DFT (r2SCAN) gives Be on In's site next to Mg on In's site in zinc-blende InP in F-43m (charge 0) a q_Bader(P) for one atom 2.1 Å from the defect center of -0.83 e, a mean Bader charge on 4 P atoms at 3.1 Å from the defect centre of -1.10 e, a mean Bader charge on 2 In atoms at 3.4 Å from the defect centre of 0.82 e, a q_Bader(P) for one atom 3.7 Å from the defect center of -0.80 e, a q_Bader(P) for one atom 4.4 Å from the defect center of -1.10 e and a mean Bader charge on 2 In atoms at 5.3 Å from the defect centre of 0.82 e.